We ran DFT-PBE on BaO6SrTiZr (Pmm2) and found that its formation energy from the elements is -3.20 eV/atom.

We ran DFT-PBEsol on defect chalcopyrite cadmium gallium telluride (I-4) and found that its D_calc is 5.763 g/cm3, its average distance from each atom to its closest neighbor is 2.658 angstrom, its lattice parameter a is 6.103 angstrom, its c-axis lattice parameter is 11.79 angstrom and its average distance from the Te site to its 3 nearest neighbors is 2.694 angstrom. In the lab, it shows a density of 5.63 g/cm³ (thiogallate type, directly measured density) and a = 6.093, c = 11.81 Å (defect chalcopyrite, 298 K).